According to DFT (r2SCAN), the (001) surface of Au8In2Ge in Immm (17.7 Å film) has a surface energy of 0.9 J/m2.

At the DFT-PBEsol level, a substitutional nickel impurity at the palladium site in Ga5 Pd1 in I4/mcm (1 in 4) (remark: doubtful) shows a density of states within about 0.4 eV of the Fermi level of 0.250 states/eV per atom.

According to vdW-DF2, a neutral interstitial hydrogen atom in Ag1 Mg4 Pt2 in R-3m (28-atom cell, from the pure elements) (remark: doubtful: it includes the strain energy of another functional's geometry) has a formation energy of 0.3 eV.

At the DFT (r2SCAN) level, the (11-20) surface of Ti2Ru3Sb2 in R3m (8.7 Å film) shows a surface energy of 1.8 J/m2.

According to r²SCAN+D3(BJ), a neutral vacancy on the nitrogen sublattice in Ga1 N1 V3 in Cmcm (30-atom cell, from the pure elements) has a formation energy of 3.6 eV.

At the hybrid DFT (HSE06) level, the (010) surface of YIr2B2 in Fddd (6.9 Å film) shows a work function of 4.7 eV.

At the DFT (r2SCAN) level, a neutral Pd interstitial in CaLaPd5As2 in P4/mmm (36-atom cell, from the pure elements) shows a formation energy of 1.5 eV.

According to DFT (r2SCAN), the (110) facet of As1 La1 Pt1 in I41md (4.5 Å film) has a surface energy of 1.0 J/m2.